DFT results

HISS gives the (11-20) surface of KLiPdCl6 (space group P312) (6.3 Å film) an electron affinity of 4.93 eV.